Computed values

[r2SCAN+D4] HfNbHS4 (P6_3/mmc): electron band mass = 0.52 mₑ
[r2SCAN+rVV10] CsCd4As2I3 (P42/mmc): electron band mass = 0.16 mₑ
[r2SCAN+rVV10] Pa2SnO6 (P-31m): electron band mass = 3.46 mₑ
[r²SCAN] In2ZrS4Cl2 (P-3m1): electron band mass = 0.87 mₑ
[r²SCAN] K3TlF4 (Pm-3m): electron band mass = 0.74 mₑ
[r2SCAN+rVV10, without spin-orbit coupling] SrZn2P2 (P-3m1): electron band mass = 0.34 mₑ
[r2SCAN+rVV10] ReAlSi (C2): electron band mass = 0.52 mₑ
[r2SCAN+rVV10] InTe (C2/m): electron band mass = 0.17 mₑ [observed: InTe (tetragonal, I4/mcm): electron mass 0.09 m_e]
[r2SCAN+D4] LiCH3S (P2_1/m): electron band mass = 0.60 mₑ
[r2SCAN+D4] As2Kr (P6_3/mmc): electron band mass = 0.34 mₑ
[r2SCAN+rVV10] NaAgSe (P4/nmm): electron band mass = 0.13 mₑ
[r²SCAN] MgGa2SiN4 (Pmn2_1): electron band mass = 0.28 mₑ
[r2SCAN+rVV10] suredaite (PbSnS3): electron band mass = 0.57 mₑ
[r²SCAN] PbGeTeO6 (P312): electron band mass = 0.45 mₑ
[r²SCAN] CaMnZnP2 (P3m1): electron band mass = 0.80 mₑ
[r²SCAN] chalcopyrite CdGeP2 (I-42d): electron band mass = 0.12 mₑ
[r²SCAN] Na4CO4 (I-42m): electron band mass = 0.49 mₑ
[r2SCAN+rVV10] Li2FeGaTe4 (P-4m2): electron band mass = 4.22 mₑ
[r²SCAN] PbGe3Se4 (Pm): electron band mass = 0.25 mₑ
[r2SCAN+rVV10] AcCdSnH (P3m1): electron band mass = 0.23 mₑ
[r²SCAN] Ba2HgWO6 (R-3): electron band mass = 0.44 mₑ
[r2SCAN+rVV10] orthorhombic SnSe (Pnma): electron band mass = 0.23 mₑ
[r²SCAN] Cs2TlScCl6 (Fm-3m): electron band mass = 7.72 mₑ
[r²SCAN] zircon-type ScAsO4 (I41/amd): electron band mass = 0.61 mₑ